First-principles data

With PBEsol, we obtain for perovskite-type SrTiO₃ in which yttrium replaces 4 of the strontium atoms and aluminum replaces 4 of the titanium atoms in 8 formula units (disorder modeled by one quasirandom supercell at zero stress) (remark: not checked against measurements) an E_form from 0.5 perovskite-type SrTiO₃ and 0.5 perovskite-type YAlO₃ of 200.7 meV per formula unit.